First-principles data

With transition-state theory on r2SCAN+rVV10, we obtain for the reaction Si(OH)(OtBu)3 → Si(OH)(OtBu)2* + OtBu* (Si(OH)(OtBu)3 = tris(tert-butoxy)(hydroxy)silane) at a full inhibitor layer of (dimethylamino)trimethylsilane (bound by SiMe3(NMe2) → SiC5H14N* + ½ H2; 2.0 per nm²), less one molecule per cell, on bare W(110) (1.48 nm² cell, gas at 10 Pa) (remark: not checked against measurements; an unconfirmed saddle; with estimated vibrations) a log10 of the first-order pre-exponential factor for reaction of the adsorbed species in s⁻¹ at 250 °C of 11.5 and a common logarithm of the forward reaction rate coefficient (per second, from the adsorbed state) at 250 °C of -8.1.

Calculations on the reaction AlEt3 → AlEt2* + Et* (AlEt3 = triethylaluminium) at a full inhibitor layer of butanethiol (bound by BuSH → C4H9S* + ½ H2; 5.7 per nm²) on bare Ru(0001) surface (supercell area 1.57 nm², p<sub>gas</sub> = 10 Pa) with transition-state theory on r2SCAN+rVV10 (remark: not checked against measurements; from a constrained structure, not a true saddle; the inhibitors move aside, over an unknown barrier; with estimated vibrations) yield a log10 of the first-order pre-exponential factor for reaction of the adsorbed species in s⁻¹ at 250 °C of 10.7 and a common logarithm of the forward reaction rate coefficient (per second, from the adsorbed state) at 250 °C of -21.7.

With transition-state theory on r2SCAN+rVV10, we obtain for the reaction Co(CO)2* + H2 → CoH(CO)2* + H* (with that H on an atom that held the fragment) on TiN(111), with a full layer of O in the places of the next N, and H on one O in three, carrying the product of O-H* + CoCp(CO)2 → O-Co(CO)2* + CpH (supercell area 0.93 nm², p<sub>gas</sub> = 10 Pa) (remark: not checked against measurements; includes a rearrangement of the surface; the precursor's own reaction is doubtful; with estimated vibrations) a log10 of the first-order pre-exponential factor for reaction of the adsorbed species in s⁻¹ at 250 °C of 12.7 and a common logarithm of the forward reaction rate coefficient (per second, from the adsorbed state) at 250 °C of 7.8.